crystal & symmetry & system & functional & remark & Fermi contact contribution to the ⁵¹V hyperfine coupling [MHz] & vanadium-51 axial hyperfine parameter b (with A∥ = a + 2b) [MHz] \\
\hline
diamond cubic Si & Fd-3m & interstitial vanadium atom complexed with a substitutional gold atom, charge +2, spin 1, about C2v symmetry, nucleus: V with 9 Si at 2.45 to 2.77 Å and 1 Au at 2.75 Å, part of the defect and with the most spin & DD-PBE0 on HSE06 geometries & transition-metal guests' couplings missed their lab check; the orbital term is left out, and may be large & -69.9 & 15.1 \\
Si2N2O & Cmc2_1 & substitutional vanadium impurity at the silicon site, charge -2, spin 3/2, about C1 symmetry, nucleus: V with 1 O at 1.92 Å and 3 N at 2.04 to 2.05 Å, part of the defect and with the most spin & PBEsol on HSE06 geometries & transition-metal guests' couplings missed their lab check; the orbital term is left out, and may be large & -70.2 & 8.65 \\
β-Si3N4 & - & substitutional vanadium impurity at the silicon site, charge -2, spin 3/2, about Cs symmetry, nucleus: V with 4 N at 1.98 to 2.00 Å, part of the defect and with the most spin & HSE06 & transition-metal guests' couplings missed their lab check; the orbital term is left out, and may be large & -93.0 & -17.4 \\
4H-SiC & - & carbon vacancy defect complexed with a substitutional vanadium impurity at the silicon site, 4H polytype, charge 0, spin 1/2, on the hexagonal site of C and the hexagonal site of Si, about Cs symmetry, nucleus: V with 3 C at 2.05 Å, part of the defect and with the most spin & r²SCAN on HSE06 geometries & transition-metal guests' couplings missed their lab check; the orbital term is left out, and may be large & 8.98 & -38.2 \\
HfSiO4 & I4_1/amd & substitutional vanadium impurity at the hafnium site, charge -2, spin 3/2, about C2v symmetry, nucleus: V with 6 O at 2.12 to 2.22 Å, part of the defect and with the most spin & HSE06 & transition-metal guests' couplings missed their lab check; the orbital term is left out, and may be large & -156 & -4.35 \\